{"compound": "Pb3SeTe2", "space_group": "C2/c", "system": "(010) surface, 13.4 Å film", "method": "DFT-PBEsol", "electron affinity (EA) [eV]": 3.9}
{"compound": "chromium dibromide (001)", "space_group": "P42/mnm", "system": "t_film = 7.5 Å", "method": "HISS", "net magnetic moment μ [Bohr magnetons per atom]": 1.3}
{"compound": "Cd2HgSe2Te", "space_group": "Cm", "system": "(010) surface, 4.4 Å film", "method": "DFT-PBEsol", "surface formation energy [J/m^2]": 0.2}
{"compound": "ordered PbSe0.4Te0.6 (100)", "space_group": "Immm", "system": "t_film = 6.7 Å", "method": "DFT-PBEsol", "remark": "doubtful: the cells may differ in a second way, such as a distortion that only some of them made, so their differences needn't come from the stated change", "ionization potential (IP) [eV]": 4.6}